Simulation summary

r2SCAN meta-GGA predicts that rhombohedral GaAl2InO6 (R3, rhombohedral) (+3% (0001) biaxial strain) (remark: doubtful) has a direction-averaged hole mass mh (harmonic mean) of 2.848 m0.